Calculated properties

[DFT-r2SCAN] La₆As₂S (space group C2/m): average nearest-neighbor distance around La (CN = 2) = 3.031 Å